crystal	symmetry	system	method	remark	only stable charge state [e]
α-germanium telluride	R3m, no. 160	potassium in an interstitial position (K(i))	r2SCAN+rVV10 with HSE06 band edges	the carriers may be the host's own; a lower state may be missing; the guest may have taken a host atom's site; a further charge may be stable; this method missed its lab check	1
zinc-blende AlAs	F-43m	In on Al's site	r2SCAN with HSE06 band edges	-	0.00
ordered Ge0.25Si0.75	P-4m2, no. 115	ruthenium-on-silicon substitution (RuSi), an ordered alloy, on the 1c site with 4 Si neighbours at a mean 2.36 Å	DD-RSH-CAM	a further charge may be stable; this method missed its lab check	0.00
zincblende gallium arsenide	F-43m, no. 216	erbium-on-gallium substitution (ErGa)	HSE06	-	0.00